DFT results

Within r2SCAN+rVV10 shifted to the HSE06 gap, triclinic C$_{14}$H$_{15}$IO$_4$S (P$\bar{1}$) is found to have a refractive index at 589 nm in a direction 51° from the b axis of 1.64, a refractive index at 589 nm at 27° to the c axis of 1.82 and an index of refraction at 589 nm along a principal axis tilted 24° from a of 1.97.
monoclinic potassium promethium yttrium selenide K$_3$Pm$_2$YSe$_6$ (C2/m) was studied in r2SCAN+rVV10, where its conduction-band effective mass equals 0.53 m0.